DFT results

Formula & Functional & Valence offset (film less substrate) [eV] & Conduction offset (film less substrate) [eV] \\
\hline
Fm-3m ZrO2(110) on Imma Zn2SnO4(010) [spinel (110)], fit 3 & r2SCAN+rVV10 with HSE06 band edges & -0.809 & 1.37 \\
α-B6O(10-11)/corundum-type Cr2O3(10-11) interface, coincidence cell 2 & r2SCAN+rVV10 with HSE06 band edges & 1.95 & 0.213 \\